[r2SCAN molecular dynamics] bare Si(100), with buckled dimers (p(2×2)), one impact of a neutral 25 eV C atom, incident along the normal, on a line that passes 1.79 Å from Si at the top and 0.84 Å from Si 1.4 Å below the top, slab at 0 K (remark: not checked against measurements; not converged with the k-mesh; one trajectory, not a mean): relaxed depth d of the C that remains, measured down from the host's highest atom = 2.1 angstrom, number of ruptured slab bonds left unhealed between the remaining atoms after relaxation = 11, new-bond count of the slab between retained atoms, after relaxing = 12